Simulation summary

Compound	Functional	Remark	Work of separation [J/m²]
I4/mmm TiAl3(112) on Cmcm InPO4(011)	r2SCAN+rVV10	this method failed a lab check: work of separation	2.06